Calculated properties

Crystal; Symmetry; Theory; Result
La4RhPtTe2; P2/m, No. 10; r2SCAN+rVV10; "Vzz(Rh) -2.52 ×10²¹ V/m²; (Vxx − Vyy)/Vzz at the Rh site 0.03"
Sr2Zn2Si; C2/m; r²SCAN; "Vzz(Si) 1.24 ×10²¹ V/m²; (Vxx − Vyy)/Vzz at the Si site 0.12"